{"compound": "Zn2Ag2CaSr", "space_group": "P-3m1", "method": "r2SCAN", "shear modulus [GPa]": 16.5, "Young's modulus [GPa]": 44.1, "Poisson's ratio ν": 0.34, "calculated density [g/cm³]": 5.43, "B [GPa]": 42.0, "universal elastic anisotropy index": 0.30}
{"compound": "GaMg2Sr", "space_group": "Cmcm", "method": "r2SCAN", "compression modulus [GPa]": 34}
{"compound": "C36 Cr2Ti", "method": "r2SCAN", "Ti 3d projected DOS at the Fermi level (states/eV per Ti atom)": 0.31, "Cr 3d projected DOS at the Fermi level (states/eV per Cr atom)": 0.54}
{"compound": "La2Rh5Cu2In", "space_group": "P4/mbm", "method": "r2SCAN", "unscreened plasma frequency [eV]": 2.73, "root mean square (RMS) electron velocity on the Fermi surface [×10⁵ m/s]": 2.44, "resistivity–mean free path product (ρλ) [×10⁻¹⁶ Ω m²]": 19.4, "minimum unscreened plasma frequency [eV]": 2.34, "ωp,max [eV]": 3.39, "electrical resistivity times electron mean free path (ρ·λ) for transport along the best axis [×10⁻¹⁶ Ω m²]": 13.5}
{"compound": "Sc4BBr3Cl2", "space_group": "C2/m", "method": "r2SCAN", "density of states at the Fermi level [per eV per atom]": 0.42}
{"compound": "Rh4Mg2La2B", "space_group": "I4/mmm", "method": "r2SCAN", "density of states at the Fermi level [per eV per atom]": 0.50}
{"compound": "tetragonal pentatantalum trisilicide", "method": "r2SCAN", "electron occupation of the 5d subshell per tantalum atom": 4.2, "mean energy of the filled tantalum 5d states measured from the Fermi level [eV]": -2.58, "electron occupation of the 3p subshell per silicon atom": 2.9, "mean energy of the filled silicon 3p states measured from the Fermi level [eV]": -4.02}
{"compound": "CuAu4Sn", "space_group": "Pmmm", "method": "r2SCAN", "first-neighbor distance r(Cu–Au) [Å]": 2.68, "NN Au–Au separation [Å]": 2.85, "first-neighbor distance r(Au–Sn) [Å]": 3.04}
{"compound": "VTiNaO5", "space_group": "C2/c", "method": "r2SCAN", "DOS effective mass md* of the conduction band [mₑ]": 1.3, "conduction band effective density of states Nc at room temperature [cm^-3]": 3.8e+19, "gap to the next-higher conduction band [eV]": 0.32, "effective mass (holes) [mₑ]": 2.9, "hole DOS mass mdh [mₑ]": 7.4, "effective valence band density of states (300 K) [cm^-3]": 5.1e+20}
{"compound": "PaScCa2N4", "space_group": "P2/m", "method": "r2SCAN", "hull distance [meV per atom]": 52, "cohesive energy (E_coh) [eV atom⁻¹]": 5.97, "calculated density [g/cm³]": 5.99, "formation energy per atom including spin-orbit coupling [eV atom⁻¹]": -1.764}
{"compound": "Cr3GeN", "space_group": "P-4m2", "method": "r2SCAN", "Cr 3d projected DOS at the Fermi level (states/eV per Cr atom)": 0.84, "Ge 4s projected DOS at the Fermi level (states/eV per Ge atom)": 0.14, "Ge 4p projected DOS at the Fermi level (states/eV per Ge atom)": 0.35, "N 2p projected DOS at the Fermi level (states/eV per N atom)": 0.083}
{"compound": "Ca2Ag3InSn4", "space_group": "P-4m2", "method": "r2SCAN", "interband ε2 averaged over 800–2500 nm": 20}